r²SCAN+rVV10 run on tetragonal silver copper bismuth antimonide (Ag2Cu2BiSb) (space group P-4m2) (remark: doubtful: it includes the strain energy of another functional's geometry) finished: AgCuSb–AgCuBi mixing energy (F-43m endmembers as reference) = 0.175 meV per atom